First-principles data

[rev-vdW-DF2] RuF5 adsorbed on Ru(0001) with an B precoverage of 23.6 nm⁻², 1.02 nm² of surface per periodic cell (remark: the surface itself rearranges; the layer rearranges into a higher form than its reference, and a lower one may exist; an adsorbed state may be short-lived; it may split as it lands; the layer has a lower arrangement that the search missed; the search may have missed a lower arrangement of the layer): minimum adsorbate–surface Ru–B distance = 2.00 Å, minimum adsorbate–surface F–B distance = 1.40 Å, r_max(Ru–F), adsorbate-internal bonds = 2.15 Å